First-principles data

With HSE06 on r2SCAN geometries, we obtain for an In atom (bonded to 5 O; to 4 O without the defect; 2.20 Å from the defect) at an O vacancy (charge +2; the missing O was bonded to 3 In and 1 Zn; nearest metals In at 2.2 Å, In at 2.4 Å, Zn at 2.5 Å, In at 2.5 Å and Zn at 3.1 Å) in InGaZnO₄ in the amorphous state (remark: such values missed their lab check, which had only other elements; a learned potential made the glass) a C_Q(¹¹⁵In) of 270 MHz. Calculations on an In atom (bonded to 5 O; 3.95 Å from the defect) at an O vacancy (charge 0; the missing O was bonded to 1 In, 1 Ga and 1 Zn; nearest metals In at 1.4 Å, Zn at 1.9 Å, Zn at 2.7 Å, Ga at 3.1 Å and In at 3.4 Å) in amorphous mixed oxide of indium, gallium and zinc in the atomic proportions 4:2:3 with HSE06 on r2SCAN geometries (remark: such values missed their lab check, which had only other elements; a learned potential made the glass) yield a C_Q(¹¹⁵In) of 156 MHz. Calculations on an In atom (bonded to 6 O at 2.13 to 2.22 Å) in amorphous In-Ga oxide (In:Ga = 3:1) (defect-free, quenched sample 4) with LAK on r2SCAN geometries (remark: such values missed their lab check, which had only other elements; a learned potential made the glass) yield a C_Q(¹¹⁵In) of 72 MHz. Calculations on an In atom (bonded to 5 O; to 6 O without the defect; 2.58 Å from the defect) at an O vacancy holding one H (charge -1; as H on metal; the missing O was bonded to 3 Ga; nearest metals In at 1.6 Å, Zn at 1.7 Å, In at 2.6 Å, Ga at 2.7 Å and Zn at 3.9 Å) in amorphous mixed oxide of indium, gallium and zinc in the atomic proportions 1:2:1 with HSE06 on r2SCAN geometries (remark: such values missed their lab check, which had only other elements; a learned potential made the glass; metals trap two of the electrons, and in HSE06 such forms are almost never as stable as charge +1) yield a C_Q(¹¹⁵In) of 151 MHz. Calculations on an In atom (bonded to 6 O at 2.11 to 2.27 Å) in amorphous In-Ga-Zn oxide (In:Ga:Zn = 1:1:4) (defect-free, quenched sample 4) with HSE06 on r2SCAN geometries (remark: such values missed their lab check, which had only other elements; a learned potential made the glass) yield a C_Q(¹¹⁵In) of 118 MHz. Calculations on an In atom (bonded to 5 O at 2.05 to 2.20 Å) in a-InZnO (In:Zn = 2:1) (defect-free quenched configuration #2) with LAK on r2SCAN geometries (remark: such values missed their lab check, which had only other elements; a learned potential made the glass) yield a C_Q(¹¹⁵In) of 310 MHz. With DFT (r2SCAN), we obtain for an In atom (bonded to 6 O; 3.43 Å from the defect) at an O vacancy holding two H (charge 0; as two H on metals; the missing O was bonded to 1 In, 1 Ga and 2 Zn; nearest metals In at 1.9 Å, Ga at 2.0 Å, Zn at 2.1 Å, Zn at 2.2 Å and Zn at 3.6 Å) in amorphous mixed oxide of indium, gallium and zinc in the atomic proportions 2:1:1 (remark: such values missed their lab check, which had only other elements; a learned potential made the glass) a C_Q(¹¹⁵In) of -145 MHz and a η (EFG) of 0.70.